DFT results

DFT (r2SCAN) run on Cd6S5Se (space group C222, No. 21) finished: volumetric mass density = 4.876 g cm⁻³, mean nearest-neighbour (NN) spacing = 2.554 Å, lattice parameter along the a axis = 5.922 Å, lattice parameter b = 17.75 Å, c lattice constant = 5.921 Å, mean distance d_avg of the 4 nearest atoms from the Cd site = 2.564 Å
DFT (r2SCAN) run on lithium copper phosphide (Li2CuP) (space group F-43m, No. 216) finished: volumetric mass density = 3.831 g cm⁻³, mean nearest-neighbour (NN) spacing = 2.480 Å, lattice parameter along the a axis = 5.728 Å, mean distance d_avg of the 8 nearest atoms from the P site = 2.480 Å
hybrid DFT (HSE06) run on Rb2TiF6 (space group Fm-3m) finished: volumetric mass density = 3.331 g cm⁻³, mean nearest-neighbour (NN) spacing = 2.142 Å, lattice parameter along the a axis = 8.722 Å, mean distance d_avg of the 12 nearest atoms from the Rb site = 3.100 Å; vs expt.: Rb2TiF6 (P-3m1): density 3.6 g/cm³
DFT (r2SCAN) run on TeSeO6 (space group R32, No. 155), superlattice, 2/2 stacking finished: volumetric mass density = 6.003 g cm⁻³, mean nearest-neighbour (NN) spacing = 1.838 Å, lattice parameter along the a axis = 4.784 Å, c lattice constant = 25.34 Å, average bond length from Te to its 6 closest atoms = 1.916 Å, average bond length from Se to its 6 closest atoms = 1.815 Å